{"compound": "rocksalt AsIn", "space_group": "Fm-3m, #225", "method": "OFR2", "density of states N(E) averaged over approximately E_F ± 0.4 eV [states/eV per atom]": 0.557}
{"compound": "Sr2Fe3O3Se2", "space_group": "Pbam", "system": "As substituting for Se, 1 in 8", "method": "r2SCAN+rVV10", "density of states N(E) averaged over approximately E_F ± 0.4 eV [states/eV per atom]": 0.231, "spin polarization near E_F [%]": -75.41, "total spin moment m_s of the cell [Bohr magnetons]": 48.98, "maximum spin magnetic moment on a single atom [Bohr magnetons]": 3.546}
{"compound": "Co4Ge4Sn2Y(001)", "space_group": "I-42m, #121", "system": "12.5 Å thick film", "method": "HSE12s", "remark": "doubtful: it includes the strain energy of another functional's geometry", "surface energy γ [J/m^2]": 1.53}
{"compound": "PtSeTe", "space_group": "P-3m1, #164", "system": "neutral antisite Te on the Pt sublattice (next to 3 Se and 3 Te), relative to the pure elements, supercell of 36 atoms", "method": "r2SCAN+SOC", "remark": "doubtful: it includes the strain energy of another functional's geometry", "energy of formation [eV]": 2.13}
{"compound": "Ga2IrSc(001)", "space_group": "P2_1/m, #11", "system": "4.8 Å thick film", "method": "r2SCAN meta-GGA", "surface energy γ [J/m^2]": 1.39}
{"compound": "Cl6PoRb2(101)", "space_group": "I4/m, #87", "system": "6.0 Å thick film", "method": "r2SCAN meta-GGA", "theoretical min. direct gap [eV]": 3.982}
{"compound": "BeP2", "space_group": "C2/c, #15", "method": "Hartree-Fock", "theoretical widest gap in the density of states around E_F [eV]": 7.486, "theoretical gap between the highest occupied and lowest unoccupied levels [eV]": 7.486}
{"compound": "Ba4BrSbTe2(100)", "space_group": "I4/mmm, #139", "system": "3.4 Å thick film", "method": "rev-vdW-DF2", "EA [eV]": 2.64}
{"compound": "AgAs2Na5S8", "space_group": "Pm, #6", "method": "HSE06 hybrid DFT", "median ħω of optical transitions [eV]": 7.707}
{"compound": "N3Y2Zr", "space_group": "I4/mmm, #139", "system": "neutral O interstitial, relative to the pure elements, supercell of 30 atoms", "method": "HSE06 hybrid DFT", "remark": "doubtful: it includes the strain energy of another functional's geometry", "energy of formation [eV]": -1.49}
{"compound": "FeTaZr2(110)", "space_group": "P4mm, #99", "system": "8.8 Å thick film", "method": "GGA-PBEsol", "density of states N(E) averaged over approximately E_F ± 0.2 eV [states/eV per atom]": 0.972, "maximum spin magnetic moment on a single atom [Bohr magnetons]": 0.000}
{"compound": "Ag7Pd2(10-10)", "space_group": "P-31m, #162", "system": "8.5 Å thick film", "method": "GGA-PBEsol", "remark": "doubtful", "density of states N(E) averaged over approximately E_F ± 0.2 eV [states/eV per atom]": 0.413}